r2SCAN+rVV10 gives H at the coherent interface of Cu(111) with two sheets of h-BN (one solute atom per 0.66 nm², matched at 1:1 surface cells, rotated by 0°, BN strained by 0.7% and 0.7%) (remark: not checked against measurements; an idealized interface, with no sites tried inside the BN) a lowest segregation energy, referenced to an interstitial site in bulk Cu (negative values favour segregation) of -0.63 eV.
r²SCAN predicts that N at the Cu(001)/TiN(001) coincidence interface (solute on an Cu site 1.1 Å from the interface, one per 0.83 nm², 13:9 cell match, 33.7° rotation, TiN strain 1.5% and 1.5%) (remark: not checked against measurements; an idealized interface, with no sites tried inside the TiN; the solute relaxes over 1 Å off that site) has a solute binding energy relative to an interstitial site in bulk Cu, negative if bound of -1.47 eV.
r²SCAN gives H at the coincidence boundary between Cu (111) and Mo (110) (lowest-energy interstitial configuration, solute areal density 1/(1.11 nm²), 10-to-8 surface-cell match at 5.3° rotation, Mo strained 0.3% and -1.7% to fit) (remark: not checked against measurements; an idealized interface, with no sites tried inside the Mo) a solute binding energy relative to an interstitial site in bulk Cu, negative if bound of -0.42 eV.